Task: estimate the r2SCAN result for ZrTaCo2Ir2Zn2 (P-4m2).
Answer: dip position in the reflection spectrum 420 nm and dip reflectance 44 %

Task: estimate the r2SCAN result for NaRaCuF6 (P312).
Answer: splitting between the top valence band and the next same-spin band 0.00 eV

Q: What does r2SCAN give for Ag3Au6Zn (P21/m)?
A: The zz component of the Zn electric-field-gradient tensor in its principal axis system is -1.83 ×10²¹ V/m², the electric field gradient asymmetry η at the zinc nucleus is 0.52, the magnitude of e²qQ/h at the Zn site is 5.40 MHz and the highest-frequency Zn NQR line is 1.55 MHz.

Q: What does r2SCAN give for MgZn4Ge (F-43m)?
A: The elastic constant C11 is 86.3 GPa, the elastic constant C12 is 69.5 GPa and the elastic constant C44 is 14.1 GPa.